Computed values

Compound, Space group, Case, Theory, Remark, Result
In₂AlAsSb₂(010), "Imm2, No. 44", 13.2-Å-thick slab, GGA-PBEsol, -, electron affinity (EA) 4.18 eV
TaNbN, P4/nmm, -, GGA-PBE, -, elastic stiffness c33 373.3 GPa; elastic stiffness c44 88.46 GPa
PbHgSe₂, "R3m, No. 160", "ultrathin sheet, 2L", r2SCAN+D3(BJ), -, cleaving energy 0.30 J/m^2
SrAuBi(112̄0), "P6₃/mmc, No. 194", 4.9-Å-thick slab, GGA-PBE, -, calculated VBM–CBM gap 0.74 eV
CoPtGeSi(100), "P2₁, No. 4", 4.8-Å-thick slab, r²SCAN, -, E_vac − E_F 4.86 eV
YNi2B2C, I4/mmm, "(100) surface, 5.3 Å film", GGA-PBE, -, E_vac − E_F 4.05 eV
HfZr(112̄0), "P6̄m2, No. 187", 9.5-Å-thick slab, GGA-PBEsol, -, surface energy γ 1.92 J/m^2
LaCo₂Ge₂, "I4/mmm, No. 139", "Gd substitutional on La (GdLa), on 1 of 5 sublattice sites", GGA-PBEsol, -, electronic density of states near the Fermi level (within about 0.4 eV) 0.864 states/eV per atom; spin polarisation near the Fermi level -1.15 %; total magnetization of the cell 7.204 Bohr magnetons; largest local spin magnetic moment μ_spin 6.805 Bohr magnetons
ScV₃NiN₅, "Amm2, No. 38", -, GGA-PBEsol, -, average nearest-neighbor distance around Ni (CN = 3) 1.760 Å
HfZrN2, P3m1, "Ta substituting for Zr (site 3 of 4), 8.33% Ta", GGA-PBE, -, electronic density of states near the Fermi level (within about 0.4 eV) 0.269 states/eV per atom
KNaLi₆Pb₂O₈, "P1, No. 1", -, DFT-LDA, doubtful: it includes the strain energy of another functional's geometry, ΔH_mix relative to KLi₃PbO₄ (P1̄) and NaLi₃PbO₄ (P1̄) 14.51 meV per atom
wurtzite carborundum(101̄0), -, "H-passivated thin film, t = 13.3 Å", GGA-PBEsol, -, IP 4.94 eV
L12 PtNi₃, -, -, WC, -, calculated VBM–CBM gap 0.00 eV
SiGe, "Imm2, No. 44", "neutral Si-on-Ge antisite defect (SiGe) (site 4 of 5), Ge-rich limit, 50-atom supercell", PET-OMat-S (machine-learned potential), -, E_f -0.07 eV
Ga6TeSe5, Cm, "sheet, 1 layer", HSE06@PBE, doubtful, electron affinity (EA) 3.36 eV
2H-moly disulfide, "P6₃/mmc, No. 194", "P substitutional on S (PS), +0.75% biaxial strain in the (0001) plane, 1/16 doping", PBE+D3(BJ), -, "a 3.173 Å; length of lattice vector c 11.84 Å; doped-site bond distance d_avg, averaged over the 3 nearest neighbours 2.412 Å; change in average atomic volume -1.803 %"
orthorhombic iridium monosilicide(001), -, 12.6-Å-thick slab, WC, -, electronic density of states near the Fermi level (within about 0.2 eV) 0.441 states/eV per atom
SnGe₅, "P3m1, No. 156", -, GGA-PBE, -, a 4.184 Å; length of lattice vector c 10.27 Å
fluorite-type nickel disilicide, -, "neutral Si-on-Ni antisite defect (SiNi), Ni-rich limit, 24-atom supercell", DFT-LDA, doubtful: it includes the strain energy of another functional's geometry, E_f 3.61 eV
BaSrHf₂O₆, "Imm2, No. 44", -, DFT-LDA, -, formation enthalpy -3.90 eV/atom
tetradymite-type Sb₂SeTe₂, "R3̄m, No. 166", "neutral vacancy on the Sb sublattice (VSb), referenced to the elemental phases, 35 atoms per supercell, biaxial ε_∥ = +2% in (0001)", PET-OMAD-S+D3(BJ) (machine-learned potential), -, E_f 1.38 eV
M'-yttrium orthotantalate(010), -, 5.4-Å-thick slab, MACE-MPA-0+D3(BJ) (machine-learned potential), -, surface energy γ 0.83 J/m^2
HfSSe, "P3m1, No. 156", -, HSE06@PBE, -, calculated E_g^dir 2.540 eV
Lu2S3, R-3c, -, PET-OMat-S (machine-learned potential), -, volume per atom 23.8 Å³/atom